Computed values

Formula & Space group & Case & Theory & Remark & Result \\
\hline
Mo(NH)I2 adsorbed on Mo/N-terminated β-Mo2N(001) & - & - & rev-vdW-DF2 & the program warned about an electronic state; some starts fell apart, so it may be short-lived & net Bader charge on the adsorbate -0.96 e; work function change on adsorption (one adsorbate per 1.08 nm²) -0.07 eV; highest harmonic wavenumber of the adsorbate 3336 cm-1 \\
amorphous phase of In-Ga-Zn-O with 2:2:1 cation stoichiometry & - & O atom (bonded to 3 In and 1 Zn; 2.90 Å from the defect) at interstitial H (charge +1; as a hydroxyl; nearest metals Zn at 2.4 Å, In at 2.4 Å, Zn at 2.6 Å, Ga at 2.7 Å and Zn at 2.9 Å) & r2SCAN & such values missed their lab check; a learned potential made the glass & quadrupole coupling C_Q of ¹⁷O -2.88 MHz; field-gradient asymmetry η 0.28 \\
undercoordinated As atom with a dangling bond and back bonds to two Ga and one In near the interface between Al$_{2}$O$_{3}$ and (110) In$_{0.5}$Ga$_{0.5}$As & - & 1.0 Å into the In$_{0.5}$Ga$_{0.5}$As from interface 2, lower (110) face of In$_{0.5}$Ga$_{0.5}$As against Al$_{2}$O$_{3}$ & HSE06 & one site in one model; this method missed its lab check & isotropic As-75 hyperfine coupling of the atom with the most spin (charge state 0) 50.5 MHz \\
cyclo[C(CCH$_{2}$)CCHCHCH](ads) on NiSi(111), Ni/Si-terminated & - & - & rev-vdW-DF2 & this method missed its lab check & formation energy (against CH4(g) and H2(g)) 7.45 eV \\
gaseous TiH3⁺ & - & triplet, rearranged, cation of: titanium trihydride & PBE0-D3(BJ)//ωB97X-D3(BJ) & the singlet is spin-contaminated, so the true gap is probably about twice this & electronic energy of the singlet relative to the triplet 0.49 eV \\
clean monoclinic HfO$_{2}$(-111) surface & - & surface O atom (bonded to 3 Hf, and to Hf of the adsorbate; 0.5 Å below the adsorbate-free surface's top heavy atom; one of 2 alike) beside the adsorbed product of the step Hf(NEtMe)4 → Hf(NEtMe)3* + NEtMe*, surface coverage 0.76 nm⁻² & r2SCAN on r2SCAN+rVV10 geometries & the product may have lower forms & Bader charge of O (ground state) -1.37 e; Bader charge of O (with the core hole, counting its charge) -0.84 e \\
amorphous In-Ga oxide (In:Ga = 1:1) & - & In atom (neighbours O at 2.09, 2.09, 2.10, 2.13 and 2.15 Å; nearest metal Ga at 3.20 Å; 2.33 Å from the defect) at an O vacancy (charge +2; the missing O was bonded to 3 In and 1 Ga; nearest metals Ga at 2.0 Å, In at 2.3 Å, In at 2.5 Å, In at 2.7 Å and In at 3.3 Å) & r2SCAN & not checked against measurements; a learned potential made the glass; without the cell's charged background, about 0.2 eV higher per unit of positive charge; with the core hole its sign may differ & initial-state In 1s binding-energy shift (relative to its element's mean in the defect-free film) -0.01 eV; initial-state In 1s binding-energy shift (relative to the same atom without the defect) 0.43 eV \\
H/Si(110) surface, H-covered everywhere but the reaction site & - & reaction SiHCl3(g) → SiCl3* + H* (dissociative adsorption) at two bonded surface atoms (bare Si and bare Si), slab model with a 1.25 nm² lateral cell & transition-state theory on HSE06-D3(BJ)//r2SCAN+rVV10 & r2SCAN+rVV10 missed its lab check on barriers & log10 of the rate of crossing the barrier in s⁻¹ (from the gas at 1 Torr, per free site, 400 °C) 0.5; log10 of the rate of crossing the barrier in s⁻¹ (from the gas at 1 Torr, per free site, 600 °C) 0.7; log10 of the rate of crossing the barrier in s⁻¹ (from the gas at 1 Torr, per free site, 800 °C) 0.8; log10 of the rate of crossing the barrier in s⁻¹ (from the gas at 1 Torr, per free site, 1000 °C) 1.0; log10 of the rate constant of crossing the barrier in s⁻¹ (from the adsorbed state, 400 °C) 7.6; log10 of the rate constant of crossing the barrier in s⁻¹ (from the adsorbed state, 600 °C) 8.5 \\
gas-phase electron-impact dissociative ionization e + VOCl → VO⁺ + Cl + 2e & - & - & PBE0-D3(BJ)//ωB97X-D3(BJ) & not checked against measurements & thermochemical threshold energy at 0 K 11.75 eV \\
EtSH adsorbed on a free monolayer of WS2 & - & undissociated, 0.72 molecules/nm² & ωB97M-V//r2SCAN+rVV10 & not checked against measurements & adsorption energy (negative if bound) -0.39 eV \\
aqueous cleavage of the Si-N bond of Si(NH2)2F-NHSiH3 (a cluster model of silicon nitride) by H2O2 (keeping its O-O bond) & - & 3 extra explicit H2O, [etchant] = 1 M, associative pathway & ωB97M-V/C-PCM//B3LYP-D4 & this method missed its lab check & Gibbs energy of the fifth transition state relative to the separated reactants (Si-O forms, 25 °C) 37.6 kJ/mol; Gibbs energy of the fifth intermediate relative to the separated reactants (adduct, 25 °C) -29.2 kJ/mol; Gibbs energy of the sixth intermediate relative to the separated reactants (adduct, 25 °C) 4.9 kJ/mol; Gibbs energy of the seventh transition state relative to the separated reactants (H transfer, 25 °C) 12.4 kJ/mol; Gibbs energy of the seventh intermediate relative to the separated reactants (adduct, 25 °C) 1.0 kJ/mol; Gibbs energy of the eighth transition state relative to the separated reactants (Si-N breaks, 25 °C) 11.2 kJ/mol \\
B-Ta2O5 & C2/c & interstitial Fe & DD-RSH-CAM & a lower state may be missing; less sure for a partly filled d or f shell; an unsure finite-size correction; the carriers may be the host's own; a charge may not be stable; this method missed its lab check & transition level above valence band (+6/+3) 1.15 eV; transition level below conduction band (+6/+3) 4.51 eV \\
extra Li atom in borosilicate glass with four B to 15 Si & - & lowest-energy site per supercell, averaged over supercells & DD-PBE0 on r2SCAN geometries & not checked against measurements; the glass is a bond-switching model; charge or spin leaves the guest in some cells & transition level above valence band (+1/0) 8.45 eV \\
reaction Si(CH3)(N(C(CH3)(NCH(CH3)2))(CH(CH3)2))* → iPr-amd* + SiCH3* on Co(0001) & - & iPr-amd: N,N'-diisopropylacetamidinate & rev-vdW-DF2 & - & Si-N distance in the transition state (breaking bond) 2.60 Å; magnitude of the transition state's imaginary frequency (rigid slab) 98 cm-1; net Bader charge on the adsorbate in the transition state -0.01 e; zero-point correction to the forward barrier -0.03 eV \\
orthorhombic Mo$_{2}$Ni$_{6}$P$_{3}$ & Pmmn & structure optimized with r2SCAN, axes chosen so that b > c > a & HSE06 & - & ballistic conductance per area (across the (001) plane) 0.318 ×10¹⁵ S/m²; ballistic conductance per area (across the (100) plane) 0.400 ×10¹⁵ S/m²; ballistic conductance per area (across the (010) plane) 0.303 ×10¹⁵ S/m²; ballistic conductance per area (across the (110) plane) 0.394 ×10¹⁵ S/m²; ballistic conductance per area (across the (101) plane) 0.385 ×10¹⁵ S/m²; ballistic conductance per area (across the (011) plane) 0.322 ×10¹⁵ S/m² \\
the reaction Al(CH2CHCH2)* → Al* + CH2CHCH2* on Al/Co-terminated CoAl(110) & - & - & optB88-vdW//rev-vdW-DF2 & this method puts whole depositions too far uphill & reaction energy (each species adsorbed separately) 0.12 eV \\
removal of NiPr$_{2}$ from gaseous SiH$_{2}$(NiPr$_{2}$) to leave SiH$_{2}$ & - & - & B2GP-PLYP-D3(BJ)//ωB97X-D3(BJ) & not checked against measurements & bond dissociation energy at 0 K 3.00 eV \\
fourth transition state in the aqueous cleavage of the Si-Sn bond of SiH3-SnH3 (a cluster model of SiGeSn) by HF2⁻ & - & 3 further explicit waters, etchant at 1 mol/L, associative path; at this point: H transfer & ωB97M-V/SMD//B3LYP-D4 & - & intrinsic atomic orbital charge on the central Si 1.09 e; intrinsic atomic orbital charge on the leaving Sn 0.11 e \\
dissociation step *Ti(NH)I4 → *TiI4 + *NH on the (100) facet of TiN terminated by both N and Ti & - & - & harmonic transition-state theory on optB88-vdW//rev-vdW-DF2 & the same calculation in rev-vdW-DF2 missed its lab check on barriers; an adsorbed state has a lower form, perhaps behind a barrier; the saddle has no imaginary mode on a rigid slab; a lower minimum than the products' lies just after the saddle & log10 of the backward rate constant in s⁻¹ (300 °C, per site at unit coverages) 11.4 \\
two-atom system of uncharged Pd and Hf in free space & - & lowest-energy state found, with respect to the isolated atoms & scalar-relativistic Hartree-Fock & not checked against measurements; lacks spin-orbit coupling, which matters here & interaction energy (1.1 Å apart) 139.0 eV; interaction energy (1.2 Å apart) 86.01 eV; interaction energy (1.3 Å apart) 53.53 eV; interaction energy (1.4 Å apart) 33.41 eV; interaction energy (1.5 Å apart) 20.49 eV; interaction energy (1.6 Å apart) 12.30 eV \\
Pca2₁ HfO$_{2}$ with 12.5% Y on cation sites, compensated by vacancies on 3.12% of O sites & - & fully relaxed, one Hf$_{28}$Y$_{4}$O$_{62}$ SQS, uniform switching through the tetragonal P4_2/nmc structure & HSE06 on r2SCAN+rVV10 geometries & not checked against measurements & switching barrier 36.4 meV per formula unit \\
the gas-phase ion-pair formation e⁻ + BCl3(OH2) → BCl3⁻ + H2O⁺ + e⁻ & - & - & ωB97M-V//ωB97X-D3(BJ) & not checked against measurements & thermochemical threshold energy at 0 K 12.31 eV \\
removal of one fluorine atom from an isolated NiF$_{3}$ molecule to leave NiF$_{2}$ & - & - & CCSD(T)//ωB97X-D3(BJ) & not checked against measurements & bond dissociation energy at 0 K 1.75 eV \\
near-interfacial V_O in model 2 of an amorphous SiO$_{2}$/InGaZnO$_{4}$ bilayer, both layers amorphous & - & 6.6 Å into the amorphous InGaZnO4 from interface 1, total charge 0, reaction: the O vacancy + H2 → 2 H on its cations & r2SCAN & one path at one site in one model; not checked against measurements & forward barrier 1.13 eV; reverse barrier 1.83 eV; reaction energy (final less initial state) -0.70 eV \\
beta-trisilicon tetranitride & - & phosphorus at an interstitial site & r2SCAN & the spin is unsure; a lower state may be missing & local moment on the P atom (charge +1, in its PAW sphere) 0.74 μB; local moment on the P atom (charge 0, in its PAW sphere) 0.37 μB \\
formation of the NbO$_{2}$⁺/F⁻ ion pair in electron collisions with free NbO$_{2}$F molecules & - & - & B2GP-PLYP-D3(BJ)//ωB97X-D3(BJ) & not checked against measurements & thermochemical threshold energy at 0 K 10.38 eV \\
amorphous phase of In-Ga-Zn-O with 1:1:2 cation stoichiometry & - & O atom (bonded to 1 Ga and 3 Zn; 3.49 Å from the defect) at interstitial H (charge -1; as a hydroxyl; nearest metals Zn at 2.5 Å, In at 2.6 Å, Zn at 2.6 Å, Zn at 2.9 Å and Zn at 3.0 Å) & HSE06 on r2SCAN geometries & such values missed their lab check; a learned potential made the glass; it may ionize in a larger cell; metals trap two of the electrons, and in HSE06 such forms are almost never as stable as charge +1; includes a lasting rearrangement of the glass & quadrupole coupling C_Q of ¹⁷O 2.70 MHz \\
hydroxylated (-111) surface of monoclinic ZrO$_{2}$, with 4.5 bridging OH groups per nm² & - & reaction [C6H5N]H* + Hf(NMe2)4 → [C6H5N]Hf(NMe2)3* + HNMe2 (Hf(NMe2)4 = tetrakis(dimethylamido)hafnium) at a full inhibitor layer of aniline (bound by aniline + OH* → C6H6N* + H2O; 2.3 per nm²), less one molecule per cell,, A = 1.33 nm², P = 10 Pa & transition-state theory on r2SCAN+rVV10 & not checked against measurements; from a constrained structure, not a true saddle; the top may be a constrained point on the way into the layer; with estimated vibrations & log10 of the prefactor of the reaction from the adsorbed state in s⁻¹ (250 °C) 7.4; log10 of the rate constant of the reaction from the adsorbed state in s⁻¹ (250 °C) 5.5 \\
cubic copper & Fm-3m & B_i-N_i defect pair, supercell with 108 lattice sites & RPBE on rescaled r2SCAN geometries & not checked against measurements; the lone B has another site of nearly the same energy & binding energy (of the most stable configuration found, positive if they attract) 0.547 eV \\
an isolated pair of neutral Kr and Ag atoms & - & lowest electronic state found, positive if the Ag end is positive & scalar-relativistic r2SCAN & - & dipole moment (1.3 Å apart) -1.88 D; dipole moment (1.4 Å apart) -2.09 D; dipole moment (1.5 Å apart) -2.32 D; dipole moment (1.6 Å apart) -2.55 D; dipole moment (1.8 Å apart) -2.88 D; dipole moment (2 Å apart) -2.97 D \\
initially bare AlN(10-10), after adsorbing 4.3 HBr per nm² & - & 0.93 nm² cell & r2SCAN+rVV10 & from a provisional projection & mean H-N ICOHP (added H bonded to 1 N) -8.49 eV; mean H-N bond order ICOBI (added H bonded to 1 N) 0.82 \\
amorphous In-Ga-Zn oxide (In:Ga:Zn = 2:1:1) & - & In atom (neighbours O at 2.12, 2.18, 2.21 and 2.31 Å; H at 1.74 Å; nearest metal Ga at 3.02 Å; 1.74 Å from the defect) at an O vacancy holding one H (charge -1; as H on metal; the missing O was bonded to 2 In and 1 Ga; nearest metals Ga at 1.5 Å, In at 1.7 Å, In at 2.3 Å, Ga at 3.8 Å and In at 3.9 Å) & r2SCAN & not checked against measurements; a learned potential made the glass; metals trap two of the electrons, and in HSE06 such forms are almost never as stable as charge +1; without the cell's charged background, about 0.2 eV higher per unit of positive charge; with the core hole its sign may differ & initial-state In 1s binding-energy shift (relative to its element's mean in the defect-free film) 0.26 eV; initial-state In 1s binding-energy shift (relative to the same atom without the defect) 0.16 eV \\